Calculations on monoclinic Hf1 O4 Th1 (space group C2/c) with an independent-particle absorption spectrum (r2SCAN, shifted to HSE06's gap) yield an optical absorption coefficient α at 589 nm of 0.00 per μm, a birefringence at 589 nm of 0.041 and a computed offset of the absorption edge above E$_g$ of 0.13 eV.
With r2SCAN+rVV10 with independent particles and HSE06's gap, we obtain for CsPdTlAs2 (space group Cmcm) (gap: HSE06, wavelength: 589, thickness: 500) (remark: on HSE06's gap) an optical absorption coefficient α at 589 nm of 44.03 per μm and a theoretical maximum solar cell efficiency for a film 500 nm thick of 23.8 %.
Calculations on monoclinic Cs1 Nb1 O3 (space group P2$_1$/c) with r2SCAN with independent particles and HSE06's gap yield an optical absorption coefficient α at 589 nm of 0.00 per μm.
With an independent-particle absorption spectrum (r2SCAN, shifted to HSE06's gap), we obtain for TaBO4 (space group I41/amd) an optical absorption coefficient α at 589 nm of 0.00 per μm, a birefringence at 589 nm of 0.059 and a computed offset of the absorption edge above E$_g$ of 0.18 eV.
Calculations on YAH (YAlO$_3$) with an independent-particle absorption spectrum (r2SCAN, shifted to HSE06's gap) yield an optical absorption coefficient α at 589 nm of 0.00 per μm, a birefringence at 589 nm of 0.046 and a computed offset of the absorption edge above E$_g$ of 0.56 eV. Measurements on YAlO3 (Pnma) find a size of the birefringence of 0.017 (single crystal, at 589 nm).
Calculations on monoclinic Cs2 Ge2 S5 (space group C2/c) with r2SCAN+rVV10 with independent particles and HSE06's gap yield an optical absorption coefficient α at 589 nm of 0.00 per μm.
With an independent-particle absorption spectrum (r2SCAN, shifted to HSE06's gap), we obtain for layered alpha-LiAlO$_2$ an optical absorption coefficient α at 589 nm of 0.00 per μm, a birefringence at 589 nm of 0.020 and a computed offset of the absorption edge above E$_g$ of 0.11 eV.
Calculations on orthorhombic Au1 Li3 S2 (space group Ibam) (gap: HSE06, wavelength: 589, thickness: 500) with an independent-particle absorption spectrum (r2SCAN+rVV10, shifted to HSE06's gap) (remark: on HSE06's gap) yield an optical absorption coefficient α at 589 nm of 0.00 per μm, a theoretical maximum solar cell efficiency for a film 500 nm thick of 2.7 %, a n(589 nm) of 2.45 and a birefringence at 589 nm of 0.058.